1. InMg2N [Cmcm, orthorhombic]: r2SCAN luminous transmittance of a 10 nm thick film 24 %